First-principles data

PdN2O6, neutral V_N in a sheet, 36 atoms/cell by PBEsol+SOC (remark: doubtful) => ionisation energy 6.7 eV
HfAs (001) [#63], 10.9 Å thick film by HSE12s => work function Φ 3.0 eV
InAlTe3 [Cmc21] by rVV10 (remark: doubtful: the gap is so narrow that the bands may be inverted) => electron effective mass 0.09 m_0
ordered SrTe1.5Se1.5 [#8] by PBEsol => ν_H 0.244, aggregate compressional wave velocity V_P 3.463 km/s, S-wave velocity of the polycrystalline material 2.016 km/s, θ_D from the mean sound velocity 220.6 K
La3CrAlS7 [#173], neutral V_S (site 3 of 3), 24 atoms/cell by WC => net spin magnetisation per cell 8 Bohr magnetons, largest on-site spin moment 3.490 Bohr magnetons
Ga8TeSe5S2 [P3m1], neutral Se interstitial, 48-atom cell, from the pure elements by rVV10 => formation energy 0.9 eV
LiCuRuBr6 [R3] by LDA => ΔE_f -0.9 eV per atom
SrLa3LiMg [#139] by PBEsol => DOS within ~0.4 eV of E_F 1.402 states/eV per atom, ΔE_mix vs. P4/mmm SrLa3Mg2 and P4/mmm SrLa3Li2 5.326 meV atom⁻¹
CoPt7Ni6 [#12], Cu_Pt (site 1 of 4), 1/21 substitution by PET-OMat-S (machine-learned potential) => substitution energy 0.1 eV
barium zirconate (BaZrO3) [#167], (11-20) face, 8.9 Å thick film by HSE06 => surface energy σ 1.2 J/m^2
NiGeO3 (0001) [#148], 18.2 Å thick film by r2SCAN => ionisation energy 5.4 eV
perovskite strontium hafnium sulfide (100) [#62], 3.5 Å thick film by HISS+SOC => calculated VBM–CBM gap 1.9 eV
YNi11Si [#12], neutral V_Ni (next to 8 Ni and 2 Si), relative to the pure elements, supercell of 26 atoms by LDA (remark: doubtful: it includes the strain energy of another functional's geometry) => formation energy 1.9 eV
Ta3ReSe8 [#44] by r2SCAN+rVV10 => a-axis lattice constant 3.397 angstrom, unit cell dimension b 25.90 angstrom, unit-cell edge length c 5.881 angstrom
LaCoAl [Pbcm], Rh substituting for Co, 1 in 8 by r2SCAN => DOS within ~0.4 eV of E_F 0.685 states/eV per atom
CaPt3Al2 [#191], Sc_Ca, 16.7% Sc-doped by r2SCAN => a-axis lattice constant 5.573 angstrom, unit-cell edge length c 3.900 angstrom, average bond length at the dopant site (18 nearest neighbors) 3.313 angstrom, relative variation of the volume per atom -0.746 %
barium aluminum niobate (Ba2AlNbO6) [#123], neutral V_O (next to 2 Al), 40 atoms/cell by r2SCAN => average outward displacement of the defect's nearest neighbors 0.246 angstrom, greatest distance moved by any host atom 0.246 angstrom
Sr4O3F2 [#12] by PET-OMat-S (machine-learned potential) => volume 19 Å³ per atom
SiBiTe3 [#162], isolated sheet, 2-layer slab by r2SCAN+rVV10 => electron effective mass 0.13 m_0
YRhAu2 (100) [#139], 6.0 Å thick film by mTASK => DOS within ~0.2 eV of E_F 0.605 states/eV per atom
YPtSi [Pnma], neutral Pt-on-Si antisite, 24-atom cell by r2SCAN => average outward displacement of the defect's nearest neighbors 0.026 angstrom, greatest distance moved by any host atom 0.215 angstrom
PtCu3 [#194] by LDA => DOS within ~0.2 eV of E_F 0.359 states/eV per atom
NiCr2Te4 [#141], neutral Cr_Te, relative to the pure elements, supercell of 28 atoms by PBEsol => formation energy 4.5 eV
ordered Hf0.5Ti0.5Si2 (110) [#51], 7.6 Å thick film by PBEsol => surface energy σ 1.9 J/m^2